crystal, system, functional, remark, Bader charge of the attacked Al [e], Bader charge of the leaving O [e], Bader charge of the molecule's N [e], Bader charge of the transferred H [e]
amorphous-phase LaAlO₃, "reaction Al-O + NH3 → Al-NH2 + H-O of one molecule with one Al-O bond, activated complex, typical bond of 1.76 Å, Al bonded to 4 O, leaving O to 2 Al and 1 La at 120° and 134° to it", r2SCAN+rVV10, a learned potential made the glass; other bonds change too; the attacked bond doesn't fully break, 2.47, -1.54, -1.58, 0.54